* otherwise H-covered Si(001)-2×1, reaction GeH3Cl(g) → GeH3* + Cl* (dissociative adsorption) at neighbouring atoms of two dimers in one row (bare Si and bare Si), 2.36 nm² cell: r2SCAN+rVV10 (remark: this method missed its lab check on barriers) Ea (relative to the adsorbed state) 0.15 eV, relative energy of the transition state (zero = separated reactants) -0.28 eV, reverse reaction barrier 2.66 eV, effective energy barrier (largest climb from any state to any later state on the path) 0.15 eV
* amorphous InZnO_x (In/Zn = 1/5), O atom (neighbours Zn at 1.93 Å (which has 4 O), Zn at 1.96 Å (4 O), Zn at 2.00 Å (4 O), In at 2.15 Å (5 O)), pristine, quenched model 3, 1 eV broadening, energies calibrated against the measured ZnO peak: r2SCAN with half a core hole (remark: not checked against measurements; a learned potential made the glass) oxygen K-edge photoabsorption cross section at peak 1 of 5 0.79 Mb, cross section at the 2nd of 5 maxima in the O K-edge NEXAFS 0.92 Mb, maximum cross-section of the 3rd of 5 peaks in the O K-edge absorption spectrum 1.30 Mb, O K-edge absorption cross section at the 4th of 5 peaks 0.68 Mb, O K-edge absorption cross section at the 5th of 5 peaks 0.62 Mb
* reaction WBr5(g) + 5/2 H2(g) → W(s) + 5 HBr(g): optB88-vdW//rev-vdW-DF2 (remark: this method missed its lab check, putting depositions too far uphill) electronic energy change of the reaction, ΔE 1.30 eV, free energy change of the reaction at 200 °C, 1 bar of each gas 0.18 eV, free energy change of the reaction at 300 °C, 1 bar of each gas -0.04 eV, free energy change of the reaction at 400 °C, 1 bar of each gas -0.25 eV
* Pca2₁ ZrO2 with 12.5% Al on cation sites and compensating vacancies on 3.12% of O sites, dopants filling adjacent cation planes perpendicular to the b axis in turn, Zr28Al4O62 simulation cell under stress-free conditions, homogeneous 180° switching through the Pbcm structure with oxygen crossing the metal-atom planes: r2SCAN (remark: the same calculation in r2SCAN+rVV10 missed its lab check; the polar phase is strongly distorted; includes an atom's hop to another site; real films switch at far lower fields) Ec (intrinsic, max. path slope, forward) 17.3 MV/cm, intrinsic switching field from the maximum slope of the energy path, backward 18.8 MV/cm
* Na at the Σ3 (111)[1-10] symmetric tilt grain boundary in fcc Cu, one solute atom per 0.66 nm²: r2SCAN (remark: not checked against measurements) free surface segregation energy E_seg (bulk Cu substitutional reference, most stable site on either fracture surface, exothermic negative) -2.59 eV
* the reaction Rh(acac)(CO)2* → Rh(CH3C(O)CHC(CH2)O)(CO)2* + H* on Rh(211) precovered with 5.6 Al per nm², 1.78 nm² cell, acac: acetylacetonate: optB88-vdW//rev-vdW-DF2 (remark: the same calculation in rev-vdW-DF2 missed its lab check on clean surfaces' barriers; the clean surface's value is doubtful; it binds differently on the clean surface) transition-state destabilization relative to the clean surface, both energies referenced to the gas (positive = less stable) -0.89 eV
* bare Pd(111) surface, C atom (bonded to 2 O and C) of intact adsorbed acetic acid, coverage 0.95 × 10¹⁴ cm⁻²: RPBE ΔSCF on r2SCAN+rVV10 geometries (remark: not checked against measurements) C 1s binding energy shift with respect to C bound to 2 O and another C in gaseous AcOH (adsorbate-free surface's work function added) -2.39 eV
* reaction Ni(Me-amd)2* → Ni(Me-amd)* + Me-amd* on Ni/Si-terminated NiSi(111) precovered with 7.8 Ni per nm², 1.54 nm² cell, Me-amd: N,N'-dimethylacetamidinate: harmonic transition-state theory on optB88-vdW//rev-vdW-DF2 (remark: the same calculation in rev-vdW-DF2 missed its lab check on clean surfaces' barriers; the surface itself rearranges; the saddle has no imaginary mode on a rigid slab; may be too fast, as any rise to the separated fragments isn't counted) log10(kf/s⁻¹) at 200 °C 5.7, log10(kf/s⁻¹) at 300 °C 6.7, log10(kf/s⁻¹) at 400 °C 7.5
* TS2 for the aqueous ClO⁻ oxidation of the Ge-Si bond in the Ge(SiH3)2(OH)-SiH3 cluster model of SiGe, 3 further explicit waters, etchant at 1 mol/L, multistep oxidation; at this point: Ge-O forms, Ge-Si breaks and O-Cl breaks: B3LYP-D4/C-PCM Ge–Si distance to the leaving group 2.463 angstrom, magnitude of the imaginary frequency ν‡ 216 1/cm, length of the forming Ge–O bond 2.852 angstrom, angle between the incoming and leaving groups at the reaction center 40 deg
* monoclinic hafnia, Sn_Hf-Ti_Hf associate, charge +1, spin 1/2, about C1 symmetry, nucleus: Ti with 7 O at 1.89 to 2.24 Å, part of the defect, 2.06 Å from the atom with the most spin: PBEsol on HSE06 geometries (remark: transition-metal guests' couplings missed their lab check; much of the isotropic part may be the PAW potential's error; the orbital term is left out, and may be large) ⁴⁷Ti isotropic hyperfine coupling constant 2.09 MHz
* OSG network (SiCOH) of composition Si32C16O48H32 whose bridging units are 25% CH2, reaction Si-O + H2S → Si-SH + H-O of one molecule with one Si-O bond, lowest-lying among such bonds considered: PBE0-D3(BJ) on r2SCAN+rVV10 geometries (remark: the same calculation in r2SCAN+rVV10 missed its lab check on reaction energies; the glass is a bond-switching model) ΔE_rxn (vs. free molecule + empty glass, negative = favourable) 0.26 eV
* gas-phase dissociative electron attachment e⁻ + CoCp(NMe3) → Co(NMe3)⁻ (as loosely held pieces) + Cp: PBE0-D3(BJ)//ωB97X-D3(BJ) (remark: not checked against measurements) thermochemical onset at 0 K 3.16 eV
* gaseous TiCl3(OEt), name: trichloro(ethoxo)titanium: binary-encounter-Bethe (BEB) theory on G0W0 levels//ωB97X-D3(BJ) (remark: not checked against measurements) total electron ionization (EI) cross-section maximum 20.8 Å², incident electron energy at maximum ionization cross section 74 eV
* Hf0.75Zr0.25O2:Ga (Pca2₁, 12.5% cation-site substitution, 3.12% of O sites vacant for charge balance), no applied stress, one quasirandom Hf21Zr7Ga4O62 supercell, single-domain homogeneous reversal, Pbcm-mediated, O crossing from one side of the cation planes to the other: r2SCAN+rVV10 (remark: includes an atom's hop to another site) saddle-point volume per cation site 32.42 Å³, computed band gap Eg (at the transition state) 4.12 eV
* the aqueous equilibrium [Ru(C2H3O2)2(H2O)4]⁺ + C2H3O2⁻ ⇌ [Ru(C2H3O2)3(H2O)3] + H2O, ligand, in any protonation state: acetate: ωB97M-V/C-PCM//B3LYP-D4 with no outer waters (remark: the same calculation in ωB97M-V/SMD missed its lab check) log₁₀ K_bind (25 °C) 16.6
* hexagonal germania, B_Ge, net spin moment: 2 μB for charge +1, 1 μB for charge 0, metastable defect configuration for charge +1: HISS (remark: the same atoms are lower as another defect; such values missed their lab check) energy of the effective phonon mode at charge +1, 1D configuration coordinate for the +1/0 transition 30 meV, relaxation energy in charge state 0, from the equilibrium geometry of charge state +1 1.76 eV, dimensionless Huang–Rhys coupling constant S for the defect relaxing in charge state 0 from its charge +1 geometry 38, energy of the effective phonon mode at charge 0, 1D configuration coordinate for the +1/0 transition 42 meV, spectral width of the emission at T = 0 K (e⁻ capture, initial q = +1) 0.66 eV
* N2H4* → 2 NH2* on CH2CHCHCH2-precovered Ru(0001) (2.0 CH2CHCHCH2/nm²), surface cell area 1.02 nm²: harmonic transition-state theory on RPBE//rev-vdW-DF2 (remark: any barrier to entering the layer is left out) log10 of the reactive sticking coefficient at 300 °C, neglecting site blocking by the layer -5.2
* Ca+Nb co-substituted GaN in the zinc blende structure (cation site fractions: Ca 25%, Nb 12.5%), zero pressure, one Ga30Ca12Nb6N48 SQS: r2SCAN+rVV10 CN_eff(N) 3.3, mean interatomic distance from N to its bonded neighbors 1.981 angstrom
* solid Ho(C12H19N2)3 (C12H19N2 has SMILES CC(C)N=C(C#CC1CC1)[N-]C(C)C), molecular solid, space group P-1, 2 f.u. per primitive cell, ordered approximation to the disordered crystal: r2SCAN+rVV10//rev-vdW-DF2 (remark: the same calculation in rev-vdW-DF2 missed its lab check on differences between like compounds) sublimation energy excluding zero-point and thermal contributions 207.9 kJ mol⁻¹, sublimation enthalpy at 298 K from the static energy with a −2RT correction 202.9 kJ mol⁻¹
* amorphous GaZnO_x (Ga/Zn = 1/1), O atom (neighbours Ga at 1.82 Å (which has 4 O), Ga at 1.83 Å (4 O), Zn at 2.05 Å (3 O); 2.93 Å from the defect) at an O vacancy holding two H (charge 0; as two H on metals; the missing O was bonded to 2 Ga and 1 Zn; nearest metals Ga at 1.7 Å, Ga at 2.0 Å, Zn at 2.4 Å, Zn at 3.0 Å and Zn at 3.3 Å): HSE06 on r2SCAN geometries (remark: such values missed their lab check; a learned potential made the glass) ¹⁷O C_Q 5.72 MHz, quadrupolar asymmetry 0.71
* dimerized Ge(100)-(2×1), θ(H) = 1 ML, one H on every dimer atom, reaction Ge-H* + ZnEt2 → Ge-Et* + ZnHEt (ligand's swap with surface hydrogen), 1.28 nm² surface cell: transition-state theory on ωB97M-V//r2SCAN+rVV10 (remark: not checked against measurements) log10 of the rate constant in s⁻¹ from the adsorbed state at 100 °C -10.2, log10 of the rate constant in s⁻¹ from the adsorbed state at 200 °C -5.5, log10 of the rate constant in s⁻¹ from the adsorbed state at 300 °C -2.5, log10 of the rate constant in s⁻¹ from the adsorbed state at 400 °C -0.3
* N vacancy with added O near the interface of SiO2 on Si3N4 (model 2), a-Si3N4 side of interface 1, d = 0.0 Å: TASK (remark: one site in one model; shallow levels aren't counted) energetically favored charge state with the Fermi level at the top of the valence band of amorphous Si3N4 1 e, charge state of lowest formation energy at the conduction band minimum of amorphous Si3N4 -1 e
* hydroxylated α-cristobalite SiO2(101) (single silanols, 4.9 OH/nm²), band of the Si-O stretch of OH bonded to Si (the lower in wavenumber of 2 such; one mode per cell) at the reacting site after the step O-SiMe3* + SiH(NMe2)3 → O-SiH(NMe2)2* + SiMe3(NMe2) (earlier: SiMe3(NMe2) binds at O-H and loses NMe2 as HNMe2), cell area 1.6 nm²: rev-vdW-DF2 (remark: such values missed their lab check in r2SCAN+rVV10; the product may have lower forms) harmonic vibrational wavenumber ν̃ 883 1/cm
* silicon carbodiimide nitride (Aea2), Li_C: r2SCAN (remark: a lower state may be missing) unpaired-electron count n_unp at a net charge of -2 1
* a-In–Ga–Zn–O with cation ratio In:Ga:Zn = 1:4:1, O atom (bonded to 3 Ga; 2.96 Å from the defect) at an O vacancy (charge 0; the missing O was bonded to 3 Ga; nearest metals Ga at 1.4 Å, Ga at 1.7 Å, Ga at 2.4 Å, Ga at 3.5 Å and In at 3.6 Å): r2SCAN (remark: such values missed their lab check; a learned potential made the glass) ¹⁷O C_Q 4.98 MHz, quadrupolar asymmetry 0.28
* neutral complex [Cu(H2PO2)(H2O)2] in water, T-shaped, singlet, ligand bound by 1 O; ligand, in any protonation state: hypophosphite: B3LYP-D4/C-PCM with 12 explicit outer waters mean copper–ligand oxygen bond length 1.929 angstrom, mean Cu–O(H2O) bond length 2.171 angstrom, number of H-bonds donated by the solute to the outer waters 4, number of hydrogen bonds donated to the solute by outer-shell water molecules 6
* iridium oxide (P4_2/mnm), Mo diffusion via vacancies, Ir-site species + V_Ir pair, chemical-potential range cut off by elemental precipitation or spontaneous vacancies, stability against other compounds not imposed: PBEsol on r2SCAN geometries (remark: the same calculation in r2SCAN missed its lab check; a lower path may be missing; diffusion in real samples may be far faster) Q with thermal equilibrium vacancies (Ir-rich limit) 6.79 eV, Q with thermal equilibrium vacancies (O-rich limit) 4.14 eV
* amorphous InZnO_x (In/Zn = 5/1), O atom (bonded to 2 In and 2 Zn; 2.52 Å from the defect) at an O vacancy with one H 3.4 Å away (charge -1; as H on metal; the missing O was bonded to 3 In and 1 Zn; the metals nearest to the vacant site are In at 1.7 Å, In at 2.0 Å, In at 2.4 Å, In at 2.5 Å and Zn at 3.7 Å): HSE06 on r2SCAN geometries (remark: such values missed their lab check; a learned potential made the glass; the structure isn't a minimum in HSE06; it may ionize in a larger cell; metals trap two of the electrons, and in HSE06 such forms are almost never as stable as charge +1) ¹⁷O C_Q -4.30 MHz
* amorphous Ga-Zn oxide (Ga:Zn = 1:2), Zn atom (bonded to 3 O; to 4 O without the defect; 2.18 Å from the defect) at an O vacancy (charge 0; the missing O was bonded to 1 Ga and 3 Zn; nearest metals Zn at 1.5 Å, Ga at 1.7 Å, Zn at 2.2 Å, Zn at 2.2 Å and Zn at 3.3 Å): LAK on r2SCAN geometries (remark: such values missed their lab check; a learned potential made the glass) ⁶⁷Zn quadrupole coupling constant (C_Q) 29.1 MHz
* one Sn atom filling a single Si vacancy 5.0 Å beneath the Si/Ti-terminated (210) facet of TiSi, b shortest, a longest axis (b < c < a): r2SCAN+rVV10 on rescaled rev-vdW-DF2 geometries (remark: the same calculation in rev-vdW-DF2 missed its lab check on pure metals) substitutional defect formation energy with chemical potentials from solid α-Sn and solid Si 1.99 eV
* 4H-silicon carbide, Pt_i, 4H polytype, charge +1, spin 1/2, about C1 symmetry, nucleus: C with 4 Si at 1.84 to 2.04 Å and 1 Pt at 2.18 Å, 3.38 Å from the atom with the most spin: r2SCAN on HSE06 geometries N↑ − N↓ in the atom's Voronoi cell 0.050 electrons
* dissociation of adsorbed SiHCl3 into adsorbed SiCl3 and H on I-covered, Si-terminated tetragonal MoSi2(112) (5.6 I nm⁻²), surface cell area 1.24 nm²: rev-vdW-DF2 (remark: this method missed its lab check on clean surfaces' barriers; the barrier may be too high, as the path starts above the reactants' lowest state; the surface itself rearranges; the layer rearranges into a higher form than its reference, and a lower one may exist; the search may have missed a lower arrangement of the layer) transition-state level on the energy profile, with the gas-phase reactant as zero 1.81 eV, transition-state destabilization relative to the clean surface, both energies referenced to the gas (positive = less stable) 1.71 eV